DFT results

compound & case & theory & remark & result \\
\hline
amorphous mixed oxide of indium, gallium and zinc in the atomic proportions 10:1:1 & In atom (bonded to 5 O; 3.45 Å from the defect) at an O vacancy holding two H (charge 0; as two H on metals; the missing O was bonded to 3 In; nearest metals In at 1.7 Å, In at 2.3 Å, In at 2.3 Å, In at 3.1 Å and In at 3.6 Å) & HSE06 on r2SCAN geometries & such values missed their lab check, which had only other elements; a learned potential made the glass & ¹¹⁵In C_Q -268 MHz \\
amorphous InGaZnO4 of low density (5.53 g/cm³) & In atom (neighbours O at 2.06, 2.14, 2.21 and 2.63 Å; H at 1.69 Å; nearest metal In at 3.17 Å; 1.69 Å from the defect) at an O vacancy holding two H (charge 0; as two H on metals; the missing O was bonded to 1 In, 1 Ga and 1 Zn; nearest metals Zn at 2.6 Å, In at 2.6 Å, Ga at 2.7 Å, Zn at 2.9 Å and Zn at 3.2 Å) & r²SCAN & such values missed their lab check, which had only other elements; a learned potential made the glass & ¹¹⁵In C_Q -591 MHz; asymmetry parameter η of the electric field gradient tensor 0.21 \\
amorphous In-Ga-Zn oxide (In:Ga:Zn = 3:1:2) & In atom (bonded to 5 O at 2.08 to 2.23 Å) (the lower in coupling of 2 such), defect-free, quenched sample 1 & r2SCAN with semicore states & such values missed their lab check, which had only other elements; a learned potential made the glass & ¹¹⁵In C_Q -140 MHz \\
amorphous In2O3 & In atom (bonded to 5 O; 3.37 Å from the defect) at interstitial H (charge -1; as H on metal; nearest metals In at 1.8 Å, In at 2.2 Å, In at 2.8 Å, In at 3.4 Å and In at 3.5 Å) & LAK on r2SCAN geometries & such values missed their lab check, which had only other elements; a learned potential made the glass; usually not the lowest form at this charge & ¹¹⁵In C_Q 324 MHz \\
amorphous mixed oxide of indium, gallium and zinc in the atomic proportions 3:1:1 & In atom (bonded to 6 O at 2.11 to 2.37 Å), defect-free, quenched sample 4 & LAK on r2SCAN geometries & such values missed their lab check, which had only other elements; a learned potential made the glass & ¹¹⁵In C_Q 162 MHz \\
amorphous mixed oxide of indium, gallium and zinc in the atomic proportions 4:1:1 & In atom (bonded to 6 O; 2.62 Å from the defect) at interstitial H (charge -1; as a hydroxyl; nearest metals Zn at 2.2 Å, In at 2.4 Å, In at 2.6 Å, Ga at 2.7 Å and Zn at 3.2 Å) & LAK on r2SCAN geometries & such values missed their lab check, which had only other elements; a learned potential made the glass; the structure isn't a minimum in HSE06; metals trap two of the electrons, and in HSE06 such forms are almost never as stable as charge +1; includes a lasting rearrangement of the glass & ¹¹⁵In C_Q -159 MHz \\
amorphous mixed oxide of indium, gallium and zinc in the atomic proportions 4:2:3 & In atom (bonded to 5 O; 3.50 Å from the defect) at interstitial H (charge -1; as a hydroxyl; nearest metals In at 2.6 Å, In at 2.7 Å, In at 3.0 Å, Zn at 3.0 Å and In at 3.2 Å) & r²SCAN & such values missed their lab check, which had only other elements; a learned potential made the glass; metals trap two of the electrons, and in HSE06 such forms are almost never as stable as charge +1 & ¹¹⁵In C_Q 312 MHz; asymmetry parameter η of the electric field gradient tensor 0.62 \\
amorphous mixed oxide of indium, gallium and zinc in the atomic proportions 2:2:1 & In atom (bonded to 6 O; 3.63 Å from the defect) at interstitial H (charge -1; as a hydroxyl; nearest metals Ga at 2.7 Å, In at 2.7 Å, In at 2.8 Å, In at 2.9 Å and In at 3.1 Å) & HSE06 on r2SCAN geometries & such values missed their lab check, which had only other elements; a learned potential made the glass; metals trap two of the electrons, and in HSE06 such forms are almost never as stable as charge +1 & ¹¹⁵In C_Q -169 MHz \\
amorphous mixed oxide of indium, gallium and zinc in the atomic proportions 1:3:2 & In atom (bonded to 5 O; 2.66 Å from the defect) at interstitial H (charge +1; as a hydroxyl; nearest metals Zn at 2.4 Å, Zn at 2.5 Å, Ga at 2.6 Å, Zn at 2.7 Å and In at 2.7 Å) & r²SCAN & such values missed their lab check, which had only other elements; a learned potential made the glass & ¹¹⁵In C_Q -271 MHz; asymmetry parameter η of the electric field gradient tensor 0.77 \\
amorphous mixed oxide of indium, gallium and zinc in the atomic proportions 5:1:3 & In atom (neighbours O at 2.06, 2.15, 2.18, 2.20 and 2.23 Å; nearest metal Zn at 2.95 Å; 3.83 Å from the defect) at interstitial H (charge +1; as a hydroxyl; nearest metals Zn at 2.3 Å, In at 2.6 Å, In at 2.7 Å, In at 2.8 Å and In at 2.9 Å) & r²SCAN & such values missed their lab check, which had only other elements; a learned potential made the glass & ¹¹⁵In C_Q 313 MHz; asymmetry parameter η of the electric field gradient tensor 0.67 \\
amorphous mixed oxide of indium, gallium and zinc in the atomic proportions 2:1:1 & In atom (bonded to 5 O; 2.98 Å from the defect) at interstitial H (charge +1; as a hydroxyl; nearest metals In at 2.6 Å, In at 2.8 Å, In at 2.8 Å, In at 3.0 Å and Ga at 3.1 Å) & HSE06 on r2SCAN geometries & such values missed their lab check, which had only other elements; a learned potential made the glass & ¹¹⁵In C_Q -202 MHz \\